Computed values

DD-r²SCAN gives P on O's site in monoclinic HfO2 (P21/c) (on the O site with 3 Hf neighbours at a mean 2.08 Å, net spin 0 μB at charge +7 and 1 μB at charge +6) (remark: it has rearranged away from the named sites; one charge is never the lowest (negative U); an unsure charge correction) a (7+/6+) thermodynamic transition level above the valence band edge of 3.30 eV and a (7+/6+) thermodynamic transition level below the conduction band edge of 3.28 eV.
harmonic transition-state theory on rev-vdW-DF2 gives surface decomposition of C₂H₄* to CH₂CH* + H* on the Al termination of θ-CuAl₂(001) (remark: this method missed its lab check on barriers) a lg(k_fwd/s⁻¹) at 200 °C of -0.2, a lg(k_fwd/s⁻¹) at 300 °C of 2.1, a lg(k_fwd/s⁻¹) at 400 °C of 3.7, a log10 of the reverse reaction rate per site in s⁻¹ at unit coverages and 300 °C of 1.8 and a log10 of the reactive sticking coefficient at 300 °C of -4.6.